Simulation summary

## NiCu2Cl6 [C2/m], transition: Néel
HSE06 fit to orders, Monte Carlo results
remark: from a model that lacks a coupling along its rows
antiferromagnetic ordering temperature T_N by HSE06 total-energy mapping: 30 K

## BaFe2O3 [I41/amd], transition: Néel
HSE06 fit to orders, Monte Carlo results
antiferromagnetic ordering temperature T_N by HSE06 total-energy mapping: 151 K